| Compound | Method | Shortest bond from adsorbate Ti to surface N [Å] | Shortest bond from adsorbate Ti to surface Ti [Å] | Shortest bond from adsorbate Cl to surface Ti [Å] | Shortest bond from adsorbate N to surface Ti [Å] | Longest Ti-Cl bond length within the adsorbate [Å] | Ti-N bond length within the adsorbate [Å] |
|---|---|---|---|---|---|---|---|
| Ti(NH2)Cl4* on N/Ti-terminated TiN(100) | rev-vdW-DF2 | 2.15 | 3.09 | 2.45 | 2.11 | 2.46 | 2.08 |